Simulation summary

[GGA-PBEsol] Hg6ZnCd5Se4Te8 in Fmm2: mixing energy relative to Hg3Zn3Se2Te4 and Hg3Cd3Se2Te4 in the Pmm2 structure = 0.212 meV/atom